With MS1, we obtain for AgCu2Sn4 (#166) a density of states within about 0.2 eV of the Fermi energy of 0.397 states/eV per atom.
With PBEsol, we obtain for Lu2IrCo (#123) a density of states within about 0.2 eV of the Fermi energy of 0.409 states/eV per atom, an avg. Fermi velocity vF of 4.693 10⁵ m/s, a spin polarization around the Fermi energy of 28.23 % and a largest atomic spin magnetic moment of 0.545 μ_B.
With HSEsol, we obtain for PtNiSi (#129) a density of states within about 0.2 eV of the Fermi energy of 0.085 states/eV per atom.
Calculations on Mg2Ni2Al (#71) (under +6.75% shear between [001] and [100]) with revTPSS yield a density of states within about 0.2 eV of the Fermi energy of 0.433 states/eV per atom.
With LAK, we obtain for TiNi3 (#194) a density of states within about 0.2 eV of the Fermi energy of 0.295 states/eV per atom.
With SCAN, we obtain for MnFeCo3Pd3 (P4mm) a density of states within about 0.2 eV of the Fermi energy of 0.598 states/eV per atom, a spin polarization around the Fermi energy of -49.86 % and a largest atomic spin magnetic moment of 3.651 μ_B.
Calculations on CaYB2S6 (#148) (pressure: 2 GPa) with TM yield a density of states within about 0.2 eV of the Fermi energy of 0.706 states/eV per atom.
With GFN1-xTB (tight binding), we obtain for Zr3Se (#63) ([010] axis strained by +4.5%, remaining dimensions unchanged) a density of states within about 0.2 eV of the Fermi energy of 3.519 states/eV per atom.
Calculations on Ni3Sb (#194) (pressure: 15 GPa) with LDA+SOC yield a density of states within about 0.2 eV of the Fermi energy of 0.696 states/eV per atom.
With PBEsol, we obtain for La2Pd2Ag (#65) (-3% (001) biaxial strain) a density of states within about 0.2 eV of the Fermi energy of 0.683 states/eV per atom, an E_strain of 16.90 meV per atom and an average in-plane normal stress (+ tensile, − compressive) of -3.882 GPa.
With HSE06, we obtain for Al4NP2Sb (#156) (keeping the Ga4NP2Sb lattice) a density of states within about 0.2 eV of the Fermi energy of 0.055 states/eV per atom.
Calculations on Au2Ag6Bi (#71) (under +1.5% shear between [100] and [001]) with HSE06 (remark: doubtful) yield a density of states within about 0.2 eV of the Fermi energy of 0.219 states/eV per atom.
With r2SCAN, we obtain for RuIrCuZn (#216) (keeping the FeIrCuZn lattice) (remark: doubtful: the average over energy may be far from the value at the Fermi level itself, and can even change the other way) a density of states within about 0.2 eV of the Fermi energy of 0.829 states/eV per atom.
Calculations on CuNiAgIn (#25) with PBEsol yield a density of states within about 0.2 eV of the Fermi energy of 0.445 states/eV per atom.
With PBEsol, we obtain for RuZrNbN2 (#160) a density of states within about 0.2 eV of the Fermi energy of 0.553 states/eV per atom.
Calculations on Mn2Ge (#194) (+0.75% (0001) biaxial strain) with optPBE-vdW yield a density of states within about 0.2 eV of the Fermi energy of 0.964 states/eV per atom, a spin polarization around the Fermi energy of -16.20 % and a largest atomic spin magnetic moment of 2.212 μ_B.
Calculations on LaOs2Ge2 (#139) with PBEsol+SOC yield a density of states within about 0.2 eV of the Fermi energy of 0.573 states/eV per atom.
Calculations on UNCl (#129) (ε_[001] = +1%, uniaxial) with r2SCAN (remark: doubtful) yield a density of states within about 0.2 eV of the Fermi energy of 0.511 states/eV per atom and a spin polarization around the Fermi energy of 100 %.
With PBEsol, we obtain for NaPdSb (#194) (remark: doubtful) a density of states within about 0.2 eV of the Fermi energy of 0.490 states/eV per atom.
With optB88-vdW, we obtain for HfWSiGe (#11) (keeping the HfTiSiGe lattice) a density of states within about 0.2 eV of the Fermi energy of 0.503 states/eV per atom.
Calculations on CoSnAl2 (Cmcm) with WC yield a density of states within about 0.2 eV of the Fermi energy of 0.439 states/eV per atom.
With rVV10, we obtain for GeTe (I4/mmm) a density of states within about 0.2 eV of the Fermi energy of 0.163 states/eV per atom and an avg. Fermi velocity vF of 7.624 10⁵ m/s.
With HISS, we obtain for Mn4FePtNi4 (#99) (ε_biax = +1.6% in the (001) plane, all other strains zero) a density of states within about 0.2 eV of the Fermi energy of 0.204 states/eV per atom, a spin polarization around the Fermi energy of 17.01 %, a largest atomic spin magnetic moment of 4.217 μ_B, an E_strain of 5.317 meV per atom and an average in-plane normal stress (+ tensile, − compressive) of 3.680 GPa.
Calculations on BaCa6 (#148) with r2SCAN yield a density of states within about 0.2 eV of the Fermi energy of 1.411 states/eV per atom.
With LDA, we obtain for Hf4Fe3Pt (#123) a density of states within about 0.2 eV of the Fermi energy of 0.560 states/eV per atom.
With PBEsol, we obtain for Hf6Ga2C (#123) a density of states within about 0.2 eV of the Fermi energy of 0.751 states/eV per atom.
With r2SCAN+rVV10+SOC, we obtain for RuCoAg2Al6 (#156) (-1.2% (10-10) biaxial strain) a density of states within about 0.2 eV of the Fermi energy of 0.336 states/eV per atom, an E_strain of 3.755 meV per atom and an average in-plane normal stress (+ tensile, − compressive) of -3.192 GPa.
Calculations on Ru5Au (#123) with HSE06 yield a density of states within about 0.2 eV of the Fermi energy of 0.853 states/eV per atom, a Hill shear modulus of 151.0 GPa, a VRH Young's modulus of 386.1 GPa, a C11 of 558.3 GPa, a C12 of 118.5 GPa and a C13 of 215.6 GPa.
Calculations on C2CuN2Se2 (#12) (pressure: 2 GPa) with optB88-vdW (remark: doubtful) yield a density of states within about 0.2 eV of the Fermi energy of 0.328 states/eV per atom and a largest atomic spin magnetic moment of 0.000 μ_B.
With LDA+SOC, we obtain for ordered W0.5Mo0.5 (#67) a density of states within about 0.2 eV of the Fermi energy of 0.568 states/eV per atom and an avg. Fermi velocity vF of 6.786 10⁵ m/s.
Calculations on C54 TiGe2 (#70) (ε_[010] = -3%, uniaxial) with r2SCAN yield a density of states within about 0.2 eV of the Fermi energy of 0.337 states/eV per atom, an E_strain of 11.88 meV per atom and an applied uniaxial stress (σ > 0 for tension) of -8.112 GPa.
Calculations on Rh3VAs4 (#6) with LDA yield a density of states within about 0.2 eV of the Fermi energy of 0.710 states/eV per atom, a spin polarization around the Fermi energy of -12.90 % and a largest atomic spin magnetic moment of 0.422 μ_B.